Calculated properties

Q: What does B2GP-PLYP-D3(BJ)//ωB97X-D3(BJ) give for the gas-phase dissociative ionization e⁻ + InBr3(PMe3) → InBr2(PMe3)⁺ + Br + 2 e⁻ (remark: not checked against measurements)?
A: The 0 K thermochemical limit for the reaction is 9.72 eV.

Q: What does HSE06 on r²SCAN geometries give for Cd substituting for Al at a prismatic stacking fault (PSF) on (11-20) in AlN (P6_3mc, hexagonal) (1/2[1-101] translation, in the -1 charge state) (remark: not checked against measurements)?
A: The E_seg at the site nearest the fault plane, negative for binding is -0.454 eV.